First-principles data

| formula | system | functional | length of the new Si-F bond in the product [Å] | length of the new O-C bond in the product [Å] |
|---|---|---|---|---|
| α-cristobalite SiO2(101) with 4.9 F per nm² | etch step (*O)3SiF + CF4(g) → (*O)2SiF2 + *OCF3 (CF4 breaking the Si-O back bond), 1.63 nm² cell | r2SCAN+rVV10 | 1.56 | 1.36 |